crystal & space group & case & theory & remark & result \\
\hline
Be6GeO8 & I-42m & - & r²SCAN & - & formation energy per atom -2.69 eV/atom \\
Te$_7$S$_2$ & C2 & temperature: 300, bands: hse06, carriers: electrons, doping: 19 & r2SCAN's bands fitted to HSE06's (with spin-orbit coupling) & - & band gap used in the calculation (HSE06 with spin-orbit coupling) 0.95 eV \\
SbAs & P2$_1$3 & carriers: electrons & a model fitted to full electron-phonon transport (PBEsol, on bands fitted to HSE06's, with spin-orbit coupling) & not converged & optimized power factor S²σ for electron doping (directional mean, model calibrated on full matrix elements) 29 μW/(cm K²) \\
ordered Sn$_{0.75}$Ge$_{0.25}$ & Cc & - & GGA-PBEsol & - & density 5.64 g/cm^3; formation energy with respect to competing phases 52 meV/atom; density of states at the Fermi level 0.03 per eV per atom \\